formula	space group	method	maximum sphere-projected spin moment [μ_B]
Pt₂MnTa	Pmmm, #47	DFT (r2SCAN)	3.85